First-principles data

OH-terminated amorphous HfO2 (6.7 OH nm⁻²), reaction O-H* + HfCp(NMe2)3 → O-Hf(C5H5)(NMe2)2* + HNMe2 (HfCp(NMe2)3 = (cyclopentadienyl)tris(dimethylamido)hafnium) at a full inhibitor layer of CF3COOH (bound by CF3COOH + OH* → C2O2F3* + H2O; 4.2 per nm²), 10 Pa gas pressure, 1.19 nm² cell
functional: transition-state theory on r²SCAN+rVV10
remark: not checked against measurements; a surface atom is drawn up, over an unknown barrier; an unconfirmed saddle; one patch of a glass that a learned potential made; with estimated vibrations
log10 of the net rate per site in s⁻¹, ignoring competing reactions (150 °C): -16.9
log10 of the net rate per site in s⁻¹, ignoring competing reactions (250 °C): -14.6
log10 of the net rate per site in s⁻¹, ignoring competing reactions (350 °C): -13.0

amorphous Si3N4 with 4.3 NH2 and 4.3 NH per nm², reaction C2H3O2* + H* → AcOH at a full inhibitor layer of acetic acid (bound by AcOH + NH2* → C2H3O2* + NH3; 4.3 per nm²), 1.16 nm² cell
functional: transition-state theory on optB88-vdW//r²SCAN+rVV10
remark: r2SCAN+rVV10 missed its lab check on layers' densities and losses; a higher saddle may lie on the way; its edge-sharing tetrahedra may be unusually reactive; one patch of a glass that a learned potential made; the loss may only thin the layer; the saddle may be that of another motion; the slab has a lower form
log10 of the net rate per site in s⁻¹, ignoring competing reactions (150 °C): -29.2
log10 of the net rate per site in s⁻¹, ignoring competing reactions (250 °C): -20.1
log10 of the net rate per site in s⁻¹, ignoring competing reactions (350 °C): -14.0
log10 of the net rate per site in s⁻¹, ignoring competing reactions (450 °C): -9.6

Si(100)-2×1:H, with a single H on every dimer atom, reaction Si-H* + Si2Cl6 → Si-Cl* + SiH(SiCl3)Cl2, 10 Pa gas pressure, 1.18 nm² cell
functional: transition-state theory on optB88-vdW//r²SCAN+rVV10
remark: r2SCAN+rVV10 missed its lab check on sticking probabilities
log10 of the net rate per site in s⁻¹, ignoring competing reactions (150 °C): -10.4
log10 of the net rate per site in s⁻¹, ignoring competing reactions (250 °C): -8.6
log10 of the net rate per site in s⁻¹, ignoring competing reactions (350 °C): -7.3
log10 of the net rate per site in s⁻¹, ignoring competing reactions (450 °C): -6.3

bare Ru(0001) surface, reaction RuCpEt(CO)2 → Ru(C5H5)Et(CO)* + CO* (RuCpEt(CO)2 = dicarbonyl(cyclopentadienyl)(ethyl)ruthenium) at a full inhibitor layer of (dimethylamino)trimethylsilane (bound by SiMe3(NMe2) → SiC5H14N* + ½ H2; 1.9 per nm²), less one molecule per cell,, 10 Pa gas pressure, 1.57 nm² cell
functional: transition-state theory on optB88-vdW//r²SCAN+rVV10
remark: not checked against measurements; the product can fall back, so it assumes a further step that takes 1 s; with estimated vibrations
log10 of the net rate per site in s⁻¹, ignoring competing reactions (150 °C): 1.9
log10 of the net rate per site in s⁻¹, ignoring competing reactions (250 °C): 1.7
log10 of the net rate per site in s⁻¹, ignoring competing reactions (350 °C): 1.7

OH-terminated amorphous SiO2 (4.1 OH nm⁻²), reaction O-H* + Zr(NMe2)4 → O-Zr(NMe2)3* + HNMe2 (Zr(NMe2)4 = tetrakis(dimethylamido)zirconium) at a full inhibitor layer of bis(dimethylamino)dimethylsilane (bound by SiMe2(NMe2)2 + H* → SiC4H12N* + C2H7N; 2.1 per nm²), 10 Pa gas pressure, 1.45 nm² cell
functional: transition-state theory on ωB97M-V//r²SCAN+rVV10
remark: not checked against measurements; one patch of a glass that a learned potential made; the slab has a lower form; with estimated vibrations
log10 of the net rate per site in s⁻¹, ignoring competing reactions (150 °C): -1.4
log10 of the net rate per site in s⁻¹, ignoring competing reactions (250 °C): -2.1
log10 of the net rate per site in s⁻¹, ignoring competing reactions (350 °C): -2.6

Cu2O(100) with bridging OH at an areal density of 5.6/nm², standing in for copper's native oxide, reaction Ru(EtCp)2 → C14H17Ru* + H* (by C-H scission, and then H2O leaves to the gas; Ru(EtCp)2 = bis(ethylcyclopentadienyl)ruthenium) at a full inhibitor layer of bis(dimethylamino)dimethylsilane (bound by SiMe2(NMe2)2 + H* → SiC4H12N* + C2H7N; 1.4 per nm²), less one molecule per cell,, 10 Pa gas pressure, 1.43 nm² cell
functional: transition-state theory on HSE06-D3(BJ)//r²SCAN+rVV10
remark: not checked against measurements; with estimated vibrations
log10 of the net rate per site in s⁻¹, ignoring competing reactions (150 °C): -6.0
log10 of the net rate per site in s⁻¹, ignoring competing reactions (250 °C): -3.7
log10 of the net rate per site in s⁻¹, ignoring competing reactions (350 °C): -3.2

bare W(110) surface, reaction Ru(tmm)(CO)3 → C7H5O3Ru* + H* (by C-H scission; Ru(tmm)(CO)3 = tricarbonyl(trimethylenemethane)ruthenium) at a full inhibitor layer of pyridine (bound by pyridine → C5H4N* + ½ H2; 4.7 per nm²), less one molecule per cell,, 10 Pa gas pressure, 1.48 nm² cell
functional: transition-state theory on optB88-vdW//r²SCAN+rVV10
remark: not checked against measurements; assumes that the H is carried off; from a constrained structure, not a true saddle; the inhibitors move aside, over an unknown barrier; the top may be a constrained point on the way into the layer; with estimated vibrations
log10 of the net rate per site in s⁻¹, ignoring competing reactions (150 °C): -4.8
log10 of the net rate per site in s⁻¹, ignoring competing reactions (250 °C): -4.5
log10 of the net rate per site in s⁻¹, ignoring competing reactions (350 °C): -4.3

hydroxylated m-ZrO2(-111) slab carrying 4.5 bridging OH per nm², reaction O-H* + Hf(MeCp)2Me(OMe) → O-Hf(MeCp)2(OMe)* + CH4 (Hf(MeCp)2Me(OMe) = methoxo(methyl)bis(methylcyclopentadienyl)hafnium), 10 Pa gas pressure, 1.33 nm² cell
functional: transition-state theory on r²SCAN+rVV10
remark: this method missed its lab check on sticking probabilities; includes a rearrangement of the surface; other bonds change too; with estimated vibrations
log10 of the net rate per site in s⁻¹, ignoring competing reactions (150 °C): 4.1
log10 of the net rate per site in s⁻¹, ignoring competing reactions (250 °C): 4.0
log10 of the net rate per site in s⁻¹, ignoring competing reactions (350 °C): 3.2
log10 of the net rate per site in s⁻¹, ignoring competing reactions (450 °C): 2.3

OH-terminated amorphous Ta2O5 (4.7 OH nm⁻²), reaction [C2H5O]* + MoO2Cl2 → Cl* + [C2H5O]MoO2Cl at a full inhibitor layer of ethanol (bound by EtOH + OH* → C2H5O* + H2O; 4.7 per nm²), less one molecule per cell,, 10 Pa gas pressure, 1.27 nm² cell
functional: transition-state theory on HSE06-D3(BJ)//r²SCAN+rVV10
remark: not checked against measurements; in the adsorbed product the ligand only bridges to the surface; no saddle was found; one patch of a glass that a learned potential made; the products lie above the transition state; the slab has a lower form; with estimated vibrations
log10 of the net rate per site in s⁻¹, ignoring competing reactions (250 °C): 3.8
log10 of the net rate per site in s⁻¹, ignoring competing reactions (400 °C): 3.8
log10 of the net rate per site in s⁻¹, ignoring competing reactions (550 °C): 3.5

OH-terminated amorphous Al2O3 (7.2 OH nm⁻²), reaction O-H* + Zr(NMe2)4 → O-Zr(NMe2)3* + HNMe2 (Zr(NMe2)4 = tetrakis(dimethylamido)zirconium), 10 Pa gas pressure, 1.11 nm² cell
functional: transition-state theory on rev-vdW-DF2//r²SCAN+rVV10
remark: this method missed its lab check on sticking probabilities; crowded by its periodic images; includes a surface proton's move; one patch of a glass that a learned potential made; the slab has a lower form
log10 of the net rate per site in s⁻¹, ignoring competing reactions (150 °C): 4.2
log10 of the net rate per site in s⁻¹, ignoring competing reactions (250 °C): 4.1
log10 of the net rate per site in s⁻¹, ignoring competing reactions (350 °C): 4.0
log10 of the net rate per site in s⁻¹, ignoring competing reactions (450 °C): 3.1

amorphous TiO2 with 4.1 OH per nm², carrying the product of Ru(dmbd)(CO)3 → Ru(dmbd)(CO)2* + CO, reaction Ru(dmbd)(CO)2* + H2 → Ru(dmbd)(CO)2(H2) (which leaves the surface), 1.46 nm² cell, gas at 10 Pa
functional: transition-state theory on optB88-vdW//r²SCAN+rVV10
remark: not checked against measurements; one patch of a glass that a learned potential made
log10 of the net rate per site in s⁻¹, ignoring competing reactions (150 °C): -1.1
log10 of the net rate per site in s⁻¹, ignoring competing reactions (250 °C): 0.2
log10 of the net rate per site in s⁻¹, ignoring competing reactions (350 °C): 0.9
log10 of the net rate per site in s⁻¹, ignoring competing reactions (450 °C): 1.4

clean (100) surface of TiN, reaction [C2H3O2]* + Ru(chd)(CO)3 → [C2H3O2]Ru(chd)(CO)2* + CO (Ru(chd)(CO)3 = tricarbonyl(1,3-cyclohexadiene)ruthenium) at a full inhibitor layer of acetic acid (bound by AcOH → C2H3O2* + ½ H2; 5.6 per nm²), less one molecule per cell,, 10 Pa gas pressure, 1.78 nm² cell
functional: transition-state theory on optB88-vdW//r²SCAN+rVV10
remark: not checked against measurements; from a constrained structure, not a true saddle; its electronic state is in doubt; the final products' energy is unknown; with estimated vibrations
log10 of the net rate per site in s⁻¹, ignoring competing reactions (150 °C): -27.7
log10 of the net rate per site in s⁻¹, ignoring competing reactions (250 °C): -21.9
log10 of the net rate per site in s⁻¹, ignoring competing reactions (350 °C): -18.8

clean NiSi(010) (Pnma setting, b the shortest axis), reaction aniline → NHPh* + H* (by N-H scission), 10 Pa gas pressure, 1.13 nm² cell
functional: transition-state theory on optB88-vdW//r²SCAN+rVV10
remark: r2SCAN+rVV10 missed its lab check on sticking probabilities; assumes that the H is carried off; the slab has a lower form
log10 of the net rate per site in s⁻¹, ignoring competing reactions (150 °C): 3.9
log10 of the net rate per site in s⁻¹, ignoring competing reactions (250 °C): 4.4
log10 of the net rate per site in s⁻¹, ignoring competing reactions (350 °C): 4.3
log10 of the net rate per site in s⁻¹, ignoring competing reactions (450 °C): 4.0

bare Cu(111) surface, reaction RuO4 → RuO3* + O* at a full inhibitor layer of ethanethiol (bound by EtSH → C2H5S* + ½ H2; 6.1 per nm²), less one molecule per cell,, 10 Pa gas pressure, 1.48 nm² cell
functional: transition-state theory on rev-vdW-DF2//r²SCAN+rVV10
remark: not checked against measurements; from a constrained structure, not a true saddle; the product can fall back, so it assumes a further step that takes 1 s; with estimated vibrations
log10 of the net rate per site in s⁻¹, ignoring competing reactions (150 °C): -8.4
log10 of the net rate per site in s⁻¹, ignoring competing reactions (250 °C): -6.7
log10 of the net rate per site in s⁻¹, ignoring competing reactions (350 °C): -5.5

wurtzite-type CoO(0001) surface with a bridging OH coverage of 5.7 nm⁻² (model of the native oxide of Co), reaction C5H7O2* + H2 → Hacac + H* at a full inhibitor layer of acetylacetone (enol) (bound by Hacac + OH* → C5H7O2* + H2O; 2.8 per nm²), 10 Pa gas pressure, 1.40 nm² cell
functional: transition-state theory on HSE06-D3(BJ)//r²SCAN+rVV10
remark: r2SCAN+rVV10 missed its lab check on layers' densities and losses; a higher saddle may lie on the way
log10 of the net rate per site in s⁻¹, ignoring competing reactions (150 °C): -13.1
log10 of the net rate per site in s⁻¹, ignoring competing reactions (250 °C): -9.2
log10 of the net rate per site in s⁻¹, ignoring competing reactions (350 °C): -6.9
log10 of the net rate per site in s⁻¹, ignoring competing reactions (450 °C): -5.4

bare Pt(111) surface, reaction MoO2Cl2 → MoO2Cl* + Cl* at a full inhibitor layer of ethanol (bound by EtOH → C2H5O* + ½ H2; 4.2 per nm²), 10 Pa gas pressure, 1.67 nm² cell
functional: transition-state theory on r²SCAN+rVV10
remark: not checked against measurements; from a constrained structure, not a true saddle; the inhibitors move aside, over an unknown barrier; the product can fall back, so it assumes a further step that takes 1 s; the reference layer relaxed to a lower form; the top may be a constrained point on the way into the layer; with estimated vibrations
log10 of the net rate per site in s⁻¹, ignoring competing reactions (250 °C): -3.7
log10 of the net rate per site in s⁻¹, ignoring competing reactions (400 °C): -5.8
log10 of the net rate per site in s⁻¹, ignoring competing reactions (550 °C): -7.1